- RhIrPt$_2$ (I$\bar{4}$m2, no. 119): r2SCAN meta-GGA bandgap calculated with spin–orbit coupling (SOC) 0.00 eV
- Co$_6$Ni$_5$Pt (Immm, no. 71): r2SCAN meta-GGA bandgap calculated with spin–orbit coupling (SOC) 0.00 eV
- K$_4$HoAc$_3$S$_8$ (R$\bar{3}$m, no. 166): HSE06 hybrid DFT (remark: 4f levels left out) bandgap calculated with spin–orbit coupling (SOC) 3.39 eV
- CoSn3Te (P21): r²SCAN+rVV10 bandgap calculated with spin–orbit coupling (SOC) 0.00 eV
- Au$_5$Zn$_4$Al (P4/mmm, no. 123): r2SCAN meta-GGA bandgap calculated with spin–orbit coupling (SOC) 0.00 eV
- ordered Sn$_{2.5}$Ge$_{0.5}$Sb$_2$ (I4/mmm, no. 139): r²SCAN+rVV10 bandgap calculated with spin–orbit coupling (SOC) 0.00 eV
- SrTaO3 (P4/mbm): HSE06 hybrid DFT bandgap calculated with spin–orbit coupling (SOC) 0.00 eV
- Ag$_8$Ga$_2$Sn (Imm2, no. 44): r2SCAN meta-GGA bandgap calculated with spin–orbit coupling (SOC) 0.00 eV
- WNiB (Pnma, no. 62): r2SCAN meta-GGA bandgap calculated with spin–orbit coupling (SOC) 0.00 eV
- CoRh5Pt6 (Immm): r2SCAN meta-GGA bandgap calculated with spin–orbit coupling (SOC) 0.00 eV
- BaPt$_2$GaGe (P4/nmm, no. 129): r2SCAN meta-GGA bandgap calculated with spin–orbit coupling (SOC) 0.00 eV
- Cs$_4$La$_3$YO$_8$ (R$\bar{3}$m, no. 166): HSE06 hybrid DFT bandgap calculated with spin–orbit coupling (SOC) 3.73 eV